[PBE] Pt6CoNiSi8 (Cm) (remark: doubtful: it includes the strain energy of another functional's geometry): mixing enthalpy with respect to Cmc21 Pt3NiSi4 and Cmc21 Pt3CoSi4 = 0.001 meV atom⁻¹